We ran DFT-r2SCAN on Rh2CrIn (Fm-3m) and found that its bulk modulus B$_0$ is 179 GPa.

We ran r²SCAN+rVV10 on the (11-1) surface of Cd4SiSe6 (Cc) and found that its specific surface energy is 0.45 J m-2.